An In atom (bonded to 5 O; 3.29 Å from the defect) at an O vacancy holding two H (charge +2; as one H on metal and a hydroxyl; the missing O was bonded to 3 In and 1 Zn; nearest metals In at 1.9 Å, In at 2.3 Å, Zn at 2.6 Å, In at 2.8 Å and In at 3.4 Å) in In-Ga-Zn oxide (amorphous, 10:1:1 metal atomic ratio) was studied in LAK on r2SCAN geometries (remark: such values missed their lab check, which had only other elements; a learned potential made the glass), where its C_Q (e²qQ/h) of ¹¹⁵In equals 334 MHz.
An In atom (bonded to 5 O; 3.12 Å from the defect) at interstitial H (charge -1; as a hydroxyl; nearest metals Zn at 2.6 Å, In at 2.7 Å, In at 2.8 Å, Zn at 2.9 Å and In at 3.1 Å) in amorphous In-Zn-O with In:Zn = 2:1 was studied in LAK on r2SCAN geometries (remark: such values missed their lab check, which had only other elements; a learned potential made the glass; it may ionize in a larger cell; metals trap two of the electrons, and in HSE06 such forms are almost never as stable as charge +1), where its C_Q (e²qQ/h) of ¹¹⁵In equals 204 MHz.
An In atom (with a share of the trapped electrons; neighbours O at 2.08, 2.13, 2.21 and 2.30 Å; nearest metal Zn at 2.96 Å; 1.92 Å from the defect) at an O vacancy (charge 0; the missing O was bonded to 2 In and 2 Zn; nearest metals Zn at 1.7 Å, In at 1.9 Å, In at 2.1 Å, Zn at 2.6 Å and Zn at 3.2 Å) in a-InGaZnO4 (cooling rate 270 K/ps) was studied in LAK on r2SCAN geometries (remark: such values missed their lab check, which had only other elements; a learned potential made the glass), where its C_Q (e²qQ/h) of ¹¹⁵In equals 246 MHz and its η (EFG) equals 0.42.
An In atom (bonded to 6 O at 2.07 to 2.45 Å) in amorphous In-Ga-O with In:Ga = 1:1 (defect-free, quenched sample 2) was studied in LAK on r2SCAN geometries (remark: such values missed their lab check, which had only other elements; a learned potential made the glass), where its C_Q (e²qQ/h) of ¹¹⁵In equals -231 MHz.
An In atom (bonded to 6 O; to 5 O without the defect; 2.81 Å from the defect) at interstitial H (charge -1; as a hydroxyl; nearest metals Zn at 2.7 Å, Ga at 2.7 Å, Zn at 2.7 Å, In at 2.8 Å and In at 3.0 Å) in In-Ga-Zn oxide (amorphous, 4:2:3 metal atomic ratio) was studied in HSE06 on r2SCAN geometries (remark: such values missed their lab check, which had only other elements; a learned potential made the glass; metals trap two of the electrons, and in HSE06 such forms are almost never as stable as charge +1; includes a lasting rearrangement of the glass; the sign means little, as η is near 1), where its C_Q (e²qQ/h) of ¹¹⁵In equals -142 MHz.
An In atom (bonded to 5 O at 2.06 to 2.23 Å) in In-Ga-Zn oxide (amorphous, 2:1:1 metal atomic ratio) (defect-free, quenched sample 7) was studied in HSE06 on r2SCAN geometries (remark: such values missed their lab check, which had only other elements; a learned potential made the glass), where its C_Q (e²qQ/h) of ¹¹⁵In equals 162 MHz.
An In atom (bonded to 6 O at 2.08 to 2.37 Å) in In-Ga-Zn oxide (amorphous, 4:1:1 metal atomic ratio) (defect-free, quenched sample 2) was studied in LAK on r2SCAN geometries (remark: such values missed their lab check, which had only other elements; a learned potential made the glass; the sign means little, as η is near 1), where its C_Q (e²qQ/h) of ¹¹⁵In equals 238 MHz.
An In atom (bonded to 6 O at 2.11 to 2.34 Å) in amorphous In-Ga oxide (In:Ga = 3:1) (defect-free, quenched sample 3) was studied in r2SCAN with semicore states (remark: such values missed their lab check, which had only other elements; a learned potential made the glass), where its C_Q (e²qQ/h) of ¹¹⁵In equals -177 MHz.
An In atom (with a share of the trapped electrons; neighbours O at 2.08, 2.11, 2.19 and 2.45 Å; nearest metal In at 2.73 Å; 3.54 Å from the defect) at interstitial H (charge -1; as a hydroxyl; nearest metals In at 2.6 Å, In at 2.7 Å, In at 2.8 Å, In at 2.9 Å and In at 3.0 Å) in amorphous In2O3 was studied in LAK on r2SCAN geometries (remark: such values missed their lab check, which had only other elements; a learned potential made the glass; metals trap two of the electrons, and in HSE06 such forms are almost never as stable as charge +1; includes a lasting rearrangement of the glass), where its C_Q (e²qQ/h) of ¹¹⁵In equals -305 MHz and its η (EFG) equals 0.44.
Within HSE06 on r2SCAN geometries, an In atom (bonded to 5 O at 2.09 to 2.15 Å) in amorphous In-Ga-O with In:Ga = 1:5 (defect-free, quenched sample 1) (remark: such values missed their lab check, which had only other elements; a learned potential made the glass) is found to have a C_Q (e²qQ/h) of ¹¹⁵In of 132 MHz.
Within HSE06 on r2SCAN geometries, an In atom (bonded to 5 O; 2.72 Å from the defect) at interstitial H (charge -1; as H on metal; nearest metals Zn at 1.6 Å, Zn at 1.6 Å, In at 2.7 Å, Zn at 3.1 Å and Zn at 3.2 Å) in In-Ga-Zn oxide (amorphous, 1:3:6 metal atomic ratio) (remark: such values missed their lab check, which had only other elements; a learned potential made the glass; usually not the lowest form at this charge; includes a lasting rearrangement of the glass) is found to have a C_Q (e²qQ/h) of ¹¹⁵In of -389 MHz.
An In atom (bonded to 6 O; 3.00 Å from the defect) at interstitial H (charge -1; as a hydroxyl; nearest metals Ga at 2.5 Å, In at 2.7 Å, In at 3.0 Å, In at 3.0 Å and In at 3.3 Å) in In-Ga-Zn oxide (amorphous, 3:1:1 metal atomic ratio) was studied in LAK on r2SCAN geometries (remark: such values missed their lab check, which had only other elements; a learned potential made the glass; it may ionize in a larger cell; metals trap two of the electrons, and in HSE06 such forms are almost never as stable as charge +1; includes a lasting rearrangement of the glass; the sign means little, as η is near 1), where its C_Q (e²qQ/h) of ¹¹⁵In equals 185 MHz.
An In atom (bonded to 5 O and 1 H; to 6 O without the defect; 2.01 Å from the defect) at an O vacancy holding two H (charge 0; as two H on metals; the missing O was bonded to 3 In; nearest metals In at 2.0 Å, In at 2.1 Å, In at 2.3 Å, In at 2.8 Å and In at 3.3 Å) in amorphous In-Zn-O with In:Zn = 5:1 was studied in LAK on r2SCAN geometries (remark: such values missed their lab check, which had only other elements; a learned potential made the glass), where its C_Q (e²qQ/h) of ¹¹⁵In equals -143 MHz.
An In atom (bonded to 5 O; 3.39 Å from the defect) at an O vacancy holding one H (charge +1; as H on metal; the missing O was bonded to 2 In and 2 Ga; nearest metals Ga at 2.1 Å, In at 2.2 Å, In at 2.2 Å, Ga at 2.4 Å and In at 3.5 Å) in In-Ga-Zn oxide (amorphous, 3:2:1 metal atomic ratio) was studied in HSE06 on r2SCAN geometries (remark: such values missed their lab check, which had only other elements; a learned potential made the glass), where its C_Q (e²qQ/h) of ¹¹⁵In equals 140 MHz.
An In atom (bonded to 6 O; 3.08 Å from the defect) at interstitial H (charge -1; as H on metal; nearest metals In at 1.8 Å, Ga at 2.2 Å, Zn at 2.3 Å, In at 3.1 Å and In at 3.3 Å) in In-Ga-Zn oxide (amorphous, 3:1:2 metal atomic ratio) was studied in LAK on r2SCAN geometries (remark: such values missed their lab check, which had only other elements; a learned potential made the glass; usually not the lowest form at this charge; the sign means little, as η is near 1), where its C_Q (e²qQ/h) of ¹¹⁵In equals 298 MHz.
Within HSE06 on r2SCAN geometries, an In atom (bonded to 5 O at 2.10 to 2.17 Å) in amorphous In-Ga-Zn oxide (In:Ga:Zn = 5:1:3) (defect-free, quenched sample 4) (remark: such values missed their lab check, which had only other elements; a learned potential made the glass) is found to have a C_Q (e²qQ/h) of ¹¹⁵In of 243 MHz.
An In atom (bonded to 5 O; 3.09 Å from the defect) at interstitial H (charge +1; as a hydroxyl; nearest metals Zn at 2.4 Å, Zn at 2.4 Å, In at 2.5 Å, Zn at 2.8 Å and In at 2.9 Å) in amorphous In-Ga-Zn oxide (In:Ga:Zn = 5:1:6) was studied in HSE06 on r2SCAN geometries (remark: such values missed their lab check, which had only other elements; a learned potential made the glass; the sign means little, as η is near 1), where its C_Q (e²qQ/h) of ¹¹⁵In equals 147 MHz.
An In atom (bonded to 5 O; 3.51 Å from the defect) at interstitial H (charge -1; as a hydroxyl; nearest metals Zn at 2.2 Å, Zn at 2.4 Å, In at 2.6 Å, In at 2.6 Å and In at 2.7 Å) in amorphous In-Zn-O with In:Zn = 1:1 was studied in LAK on r2SCAN geometries (remark: such values missed their lab check, which had only other elements; a learned potential made the glass; metals trap two of the electrons, and in HSE06 such forms are almost never as stable as charge +1; includes a lasting rearrangement of the glass), where its C_Q (e²qQ/h) of ¹¹⁵In equals -59 MHz.
An In atom (bonded to 5 O and 1 H; to 5 O without the defect; 1.91 Å from the defect) at interstitial H (charge -1; as H on metal; nearest metals Zn at 1.8 Å, In at 1.9 Å, Ga at 2.7 Å, In at 3.2 Å and Ga at 3.2 Å) in amorphous In-Ga-Zn oxide (In:Ga:Zn = 1:3:2) was studied in HSE06 on r2SCAN geometries (remark: such values missed their lab check, which had only other elements; a learned potential made the glass; usually not the lowest form at this charge), where its C_Q (e²qQ/h) of ¹¹⁵In equals 312 MHz.
Within r²SCAN, an In atom (bonded to 6 O; 2.76 Å from the defect) at interstitial H (charge +1; as a hydroxyl; nearest metals Zn at 2.4 Å, Zn at 2.6 Å, In at 2.7 Å, In at 2.7 Å and In at 2.8 Å) in amorphous In-Ga-Zn oxide (In:Ga:Zn = 2:2:1) (remark: such values missed their lab check, which had only other elements; a learned potential made the glass; the sign means little, as η is near 1) is found to have a C_Q (e²qQ/h) of ¹¹⁵In of 97 MHz and a η (EFG) of 0.99.
Within LAK on r2SCAN geometries, an In atom (bonded to 5 O at 2.08 to 2.30 Å) in amorphous In-Zn-O with In:Zn = 1:5 (defect-free, quenched sample 1) (remark: such values missed their lab check, which had only other elements; a learned potential made the glass) is found to have a C_Q (e²qQ/h) of ¹¹⁵In of 112 MHz.
An In atom (with a share of the trapped electrons; neighbours O at 2.09, 2.15, 2.32 and 2.36 Å; nearest metal Ga at 2.67 Å; 1.62 Å from the defect) at an O vacancy (charge 0; the missing O was bonded to 1 In, 2 Ga and 1 Zn; nearest metals Ga at 1.6 Å, In at 1.6 Å, Zn at 1.9 Å, Ga at 3.2 Å and Ga at 3.2 Å) in In-Ga-Zn oxide (amorphous, 1:2:1 metal atomic ratio) was studied in HSE06 on r2SCAN geometries (remark: such values missed their lab check, which had only other elements; a learned potential made the glass; includes a lasting rearrangement of the glass; the sign means little, as η is near 1), where its C_Q (e²qQ/h) of ¹¹⁵In equals 256 MHz and its η (EFG) equals 0.91.